At the PET-OMat-S (machine-learned potential) level, monoclinic silver plumbite in C2/c (under biaxial strain of -2.4% in the (010) plane) shows an energy relative to the unstrained cell of 5.289 meV/atom and a mean in-plane stress, positive in tension of -1.901 GPa.

At the DFT (r2SCAN) level, tetragonal TiIrFeGe in I-4m2 shows a density of 11.52 g/cm³, a mean distance to the nearest neighbour of 2.598 Å, a lattice constant a of 4.006 Å, a lattice constant c of 6.620 Å and a mean distance from the Fe site to its 12 nearest neighbours of 2.677 Å.

According to DFT (PBEsol), monoclinic InAl7N5P3 in Pm has a volume of 14.3 Å³/atom.

At the DFT (r2SCAN) level, trigonal CsTiO6Cl in P312 (under biaxial strain of -1.2% in the (0001) plane) shows an energy relative to the unstrained cell of 3.529 meV/atom and a mean in-plane stress, positive in tension of -3.100 GPa.